* Ag2Sr2O5 (P42/m): HSE theoretical electronic band gap 0.00 eV
* BiTaTi(001) surface (P4/nmm): r²SCAN (remark: on (001), next to Bi and Ti) dissociative adsorption barrier of gas-phase H2 (r2SCAN) 1.82 eV, r2SCAN transition-state energy for H2 dissociation 1.82 eV
* WTi2B7 (R-3m): r²SCAN ΔEf -0.76 eV per atom
* Cu2Zr3P4 (R-3m): r²SCAN density 5.76 g/cm3, energy above the lowest-energy combination of other phases 26 meV per atom, cohesive energy Ec 5.36 eV per atom, N(EF) 0.31 per eV per atom
* Ti2SiC MAX phase(20-21) surface: r²SCAN surface formation energy 2.12 J/m2
* SnAu2HgTe4 (I-42m): r2SCAN+rVV10 density 7.76 g/cm3, energy above the lowest-energy combination of other phases 78 meV per atom, cohesive energy Ec 2.81 eV per atom, N(EF) 0.09 per eV per atom
* SrMn3GaAl7Te16 (P1): HSE density 4.56 g/cm3, energy above the lowest-energy combination of other phases 56 meV per atom
* Y3CsGe5 (Cmcm): GGA-PBEsol theoretical electronic band gap 0.00 eV
* MgCu2SiTeSe3 (Cm): r2SCAN+rVV10 net spin moment 0.00 μB per atom
* InTlAgCa (P21/m): r²SCAN V/N 25.0 Å3/atom
* Cu10Ni5C2 (P3m1): r²SCAN ΔEf 0.09 eV per atom
* Zn2LiBS4 (I-4): HSE net spin moment 0.00 μB per atom
* CdTa2C (P-3m1): r²SCAN shear modulus 95 GPa, tensile modulus 241 GPa
* Mo3P (trimolybdenum phosphide) (I-42m): r2SCAN+rVV10 B0 276 GPa
* BiAsS4 (P4/n): HSE06+D3 V/N 23.2 Å3/atom
* Co8Ge (I4/mmm): RPBE (remark: on (301)) zero-charge potential calculated with the RPBE functional -0.01 V, EDL capacitance calculated with the RPBE functional 16.5 μF/cm²
* InLa3Te2 (Cmcm): r2SCAN+rVV10 V/N 33.6 Å3/atom
* Al2Tb2Si3 (R-3m): r²SCAN ΔEf -0.52 eV per atom
* TeSe3O (P1), N substitutional on O: the study of a defect (r2SCAN+rVV10, against HSE06's band edges, with one trapped carrier's self-interaction removed) defect formation enthalpy at mid-gap EF under the growth conditions most favourable to the defect 2.18 eV
* CaHg2Cd2O4(OH)Cl (P63mc): HSE06+D3 theoretical electronic band gap 2.36 eV
* CrNa3O4 (Pmn21), He at an interstitial site: r²SCAN (remark: in a cell of 16 atoms) binding energy Eb of one inserted He atom -0.26 eV, volume occupied by a single inserted He atom 3.1 Å^3
* palladseite (Pd17Se15), (100) slab: RPBE energy of carbon adsorption with the revised Perdew–Burke–Ernzerhof (RPBE) functional 3.41 eV
* VHf9Si4 (Fmmm): a learned potential, on a structure that the potential relaxed and DFT didn't MLIP-relaxed volume (no DFT relaxation) 18.47 Å3/atom, MLIP formation energy (MLIP-relaxed structure, no DFT relaxation) -0.617 eV per atom, energy relative to competing phases from a machine-learning potential, on a geometry optimized with the potential but not with DFT 46 meV per atom
* PrO4N (P-62c): r²SCAN ΔEf -1.73 eV per atom
* Dy6Ni16Ge7 (Fm-3m), interstitial H: r²SCAN (remark: 4f moments left out) binding energy Eb of one inserted H atom 1.26 eV, volume occupied by a single inserted H atom -1.3 Å^3, total magnetic moment of the cell with one extra H atom relative to the pristine cell 0.00 Bohr magnetons
* In7GdSe20 (P1): r2SCAN+rVV10 density 5.29 g/cm3, energy above the lowest-energy combination of other phases 72 meV per atom, cohesive energy Ec 3.29 eV per atom
* TiSi (titanium monosilicide) (I41/amd): r²SCAN B0 155 GPa
* Co7NaF16 (I422): r2SCAN+U (remark: the magnetic order is undecided) maximum local moment m_max 2.77 Bohr magnetons, magnetisation μ0M 0.17 T, abs(P(EF)) 42 %, energy of the lowest non-ferromagnetic order relative to the ferromagnetic state -9.1 meV per magnetic atom
* InPd2Ti2 (P4/mbm): GGA-PBEsol V/N 16.6 Å3/atom
* Pd2BaSi2 (P4/nmm): r²SCAN ΔEf -0.66 eV per atom
* Ga5Sc3O12 (Ia-3d): r2SCAN, with faces that a learned potential relaxed and DFT didn't formation energy of a 5 nm nanoparticle from MLIP-relaxed slabs (no DFT relaxation) -2.559 eV per atom
* Al2AcLaO6(110) surface (Fm-3m): r²SCAN IP 6.21 eV